Q: What does r2SCAN give for Ba<sub>2</sub>Ag<sub>2</sub>WTe<sub>5</sub> (R-3m, rhombohedral)?
A: The crystallographic density D<sub>x</sub> is 6.51 g/cm^3, the energy above the convex hull of competing phases is 263 meV atom⁻¹, the cohesive energy is 3.58 eV/atom and the D(E<sub>F</sub>) is 0.37 per eV per atom.

Q: What does r²SCAN+rVV10 give for YNi4PSe4 (C2/m) (remark: the magnetic order is undecided)?
A: The net spin moment is 0.04 μB/atom.